| Formula | System | Theory | Remark | Result |
|---|---|---|---|---|
| freestanding Hf₀.₅Zr₀.₅O₂ membrane with (111) faces and 5 cation layers, derived from the polar oIII polymorph (Pca2_1) | polarization along the c axis, alternating Hf/Zr layers, coverage of 1 NH₃ per 45 Å² on each surface | r2SCAN+rVV10 | not checked against measurements | polar displacement ratio u_mid/u_bulk (mid-film component along u_bulk) 77 %; magnitude of the in-plane cation off-centering relative to the anions at the slab center 0.222 Å; polar displacement of cations relative to anions at the film center, toward the positive surface 0.065 Å |
| amorphous InGaZnO_x (In/Ga/Zn molar ratio 2/2/1) | Zn atom (bonded to 4 O at 1.88 to 2.10 Å), defect-free, melt-quenched sample 3 | LAK on r2SCAN geometries | such values missed their lab check; a learned potential made the glass | C_Q(⁶⁷Zn) -20.8 MHz |
| Al_ad on Al-terminated NiAl(111) (CsCl type) | unreconstructed, termination with the lowest surface energy | GGA-PBEsol | not checked against measurements; this ideal face wouldn't be stable in equilibrium | E_f,eff (300 °C, stoichiometric bulk reference) 0.50 eV |
| damiaoite (PtIn₂) | - | RPBE | not checked against measurements | electron-phonon coupling constant λ 0.359; transport e-ph coupling strength λtr 0.331; logarithmic average phonon frequency ω_log 9.59 meV |